According to r²SCAN, tantalum dioxyfluoride (No. 9) has a computed E_gap of 3.25 eV. Experimentally, TaO2F (Pm-3m) has an optical gap of 4.1 eV (powder, diffuse reflectance).
At the r²SCAN+U shifted to the HSE06 gap level, CuFeRhO4 (No. 20) shows a refractive index for 589 nm light polarised parallel to the a-axis of 3.82, a refractive index nb at 589 nm of 3.83 and a nc(589 nm) of 4.46.
At the r²SCAN level, HfZr2As3 (No. 71) shows a small-sphere absorption in water over the 400–700 nm range of 18 μm²/μm³ and a small-sphere absorption in water over the 700–1350 nm range of 10 μm²/μm³.
At the r²SCAN level, Ti2Ge (No. 62) shows a n(Ti 3d) per atom summed over filled states of 3.0, an occupied Ti 3d band centre relative to EF of -1.46 eV, a n(Ge 4s) per atom summed over filled states of 1.4, an occupied Ge 4s band centre relative to EF of -9.18 eV, a n(Ge 4p) per atom summed over filled states of 3.2 and an occupied Ge 4p band centre relative to EF of -3.15 eV.
At the r²SCAN level, Na4OIBr (No. 107) shows a r2SCAN Eg w/o SOC of 2.84 eV.
According to r²SCAN+rVV10, Rb6ICl5 (C2/m) has a hole effective mass at 4 degrees from the crystallographic c direction of 10 m_e, an effective hole mass along a direction tilted 4° from the normal to the b–c plane of 17 m_e and a b-axis hole mass mh,b of 23 m_e.
At the r²SCAN+rVV10 level, C11H9FN2O3 (No. 2) shows a hull distance of 295 meV atom⁻¹, an E_coh per atom of 5.10 eV atom⁻¹ and a density of 1.63 g/cm^3.
According to r²SCAN, La5Sn3N (No. 193) has an interband ε2 at 3 eV of 9.6 and an interband ε2 at 5 eV of 10.
According to r²SCAN, Fe2NiCu (No. 47) has a total magnetic moment per atom of 1.61 μB per atom.
At the r²SCAN level, Ba3Ga2Si3 (No. 63) shows a real part of the relative permittivity at 633 nm of 11 and a dielectric loss factor ε″ at 633 nm wavelength of 17.
According to r²SCAN, Zr6VZn5 (Cmmm) has a ρλ figure of merit along the worst transport axis of 43.2 ×10⁻¹⁶ Ω m².
According to r²SCAN, Y3AgAu2Zn2In (Amm2) has an Y 4d partial density of states at the Fermi level per eV per Y atom of 1.04, an Ag 4d partial density of states at the Fermi level per eV per Ag atom of 0.045, an Au 5d partial density of states at the Fermi level per eV per Au atom of 0.064, a Zn 3d partial density of states at the Fermi level per eV per Zn atom of 0.008, an In 5s partial density of states at the Fermi level per eV per In atom of 0.049 and an In 5p partial density of states at the Fermi level per eV per In atom of 0.59.